Crystal; System; Method; Remark; Log10 of the equilibrium fractional coverage by the intact molecule, ignoring reactions (250 °C)
a-SiO2 slab with 4.1 surface OH per nm²; "bis(ethylcyclopentadienyl)ruthenium adsorbed on a full inhibitor layer of bis(dimethylamino)dimethylsilane (bound by SiMe2(NMe2)2 + H* → SiC4H12N* + C2H7N; 2.1 per nm²), less one molecule per cell,, 10 Pa gas pressure, 1.45 nm² cell"; transition-state theory on ωB97M-V//r2SCAN+rVV10; "not checked against measurements; one patch of a glass that a learned potential made; the reference layer relaxed to a lower form; the slab has a lower form; with estimated vibrations"; -4.4